Computed values

r2SCAN meta-GGA predicts that the (101) Al2 N4 Sr3 surface (space group Pnna) (Sr-terminated, with Sr and N beneath) has an outer atoms move out from slab middle (Sr) of -0.23 Å. HSE06 hybrid DFT gives Pm on Cd's site in MgCd2Se2S (space group Cmc21) (remark: 4f levels left out) a transition level above valence band (+1/0) of 2.43 eV and a transition level below conduction band (+1/0) of 0.04 eV. r2SCAN meta-GGA gives the (101) Fe2 Ge2 La1 surface (space group I4/mmm) (Ge-terminated, with Fe beneath) a tensile surface stress averaged over directions of 0.1 N/m. HSE06 hybrid DFT gives the (100) surface of TmNiBi (space group F-43m) (ending in half a plane of Ni over TmBi, from the bulk band edges) (remark: 4f levels left out) an electron affinity of 3.34 eV. HSE06 hybrid DFT predicts that interstitial H in BaCuSF (space group P4/nmm) has a transition level above valence band (+1/-1) of 1.45 eV and a transition level below conduction band (+1/-1) of 1.32 eV. r²SCAN+rVV10 with HSE06 band edges gives a v_S center in Au1 S2 Y1 (space group R3̄m) a transition level above valence band (+2/0) of 0.50 eV and a transition level below conduction band (+2/0) of 2.26 eV. r2SCAN meta-GGA gives the (100) β-Na₂CuP₂O₇ surface (Na-terminated, with O beneath) a filled surface states above valence top of 0.17 eV and a tensile surface stress averaged over directions of -0.8 N/m. r2SCAN meta-GGA gives the (100) high-temperature Ru₂Ge₃ surface (Ge-terminated, with 2 Ru beneath, from the bulk band edges) an ionization potential of 4.58 eV. r2SCAN meta-GGA gives the (112) surface of D022 HfAl3 (space group I4/mmm) (ending in HfAl3 over HfAl3) a work function of 4.07 eV. r2SCAN meta-GGA gives the (201) surface of LaS2 (space group Pnma) (ending in S over S and 2 S) an outer atoms move out from slab middle (S) of 0.05 Å. HSE06 hybrid DFT predicts that the (001) ordered CuInSe₁.₅S₀.₅ surface (space group C2) (Cu-terminated, with Se beneath, from the bulk band edges) has an ionization potential of 5.62 eV. r²SCAN+rVV10 predicts that pyrite-type platinum dibismuthide (space group Pa3̄) has a nearest neighbours (Pt–Bi) of 2.78 Å. r2SCAN meta-GGA predicts that the (0001) O6 Si1 Sr1 Te1 surface (space group P312) (terminated by a half layer of Sr, with 3 O beneath, from the bulk band edges) has an ionization potential of 4.39 eV. r2SCAN meta-GGA gives the (101̄1) Al7 Ca3 Cu2 surface (space group R3̄m) (terminated by a half layer of Ca, with Al, Ca and Cu beneath) a surface energy of 1.07 J/m². r2SCAN meta-GGA predicts that the (010) Al8 Ca1 Ni2 surface (space group Pbam) (Al-terminated, with CaAl beneath) has a work function of 4.06 eV. r2SCAN meta-GGA predicts that a dilute O_B center in manganese tetraboride (space group Pnnm) has a heat of solution at saturation of 4.94 eV and a change of volume of 2.5 Å³ per solute atom. r²SCAN+rVV10 predicts that a neutral Sn vacancy in BaSn2S5 (space group Pccn) (Sn-rich) has a formation energy of 3.23 eV. r²SCAN+rVV10 predicts that the (001) As4 Cd1 Ga2 Sn1 surface (space group I4̄2m) (terminated by a half layer of Ga, with 2 As beneath) has a surface energy of 0.88 J/m². r²SCAN with HSE06 band edges predicts that K on Ge's site in diamond-cubic Ge (space group Fd-3m) (remark: further charges may be stable) has a unpaired electrons (charge -1) of 0.00 and a unpaired electrons (charge -2) of 1. r²SCAN with HSE06 band edges predicts that O vacancy in MgBeO2 (space group Pna21) (site 4a at 0.11 0.15 0.43, in the growth that favours it most) (remark: further charges may be stable) has a formation energy with Fermi level at valence band top (charge +2) of -6.08 eV, a formation energy with Fermi level at valence band top (charge +1) of -2.83 eV and a formation energy with Fermi level at valence band top (charge 0) of 1.30 eV. HSE06 hybrid DFT predicts that the (112̄0) Ba1 F6 Zn2 surface (space group P3̄1m) (terminated by 2 F, with F beneath, from the bulk band edges) has an electron affinity of 2.01 eV. DD-RSH-CAM predicts that a v_Se center in ordered Sb₂Se₀.₇₅S₂.₂₅ (space group P1̄) (Wyckoff site 2i, x = 0.27, y = 0.3, z = 0.29) (remark: further charges may be stable) has a transition level above valence band (+2/0) of 1.03 eV and a transition level below conduction band (+2/0) of 0.62 eV. r2SCAN meta-GGA gives the (0001) K1 Pt2 S3 surface (space group R3̄m) (K-terminated, with 3 S beneath, from the bulk band edges) an electron affinity of 1.92 eV. HSE06 hybrid DFT gives the (001) Cu1 Mg2 O8 P2 surface (space group P1̄) (O-terminated, with O and Mg beneath, from the bulk band edges) an electron affinity of 4.30 eV.